First-principles data

We ran rev-vdW-DF2 on an ordered monolayer of the thiol C4H10S (R-SH → RS* + ½ H2, R = butyl) on clean rhenium (0001) surface (4.36 molecules per nm², 2 per cell) (remark: this kind of calculation missed its lab check; such tilts were far too large) and found that its average tail tilt angle from the surface normal is 41.5 °.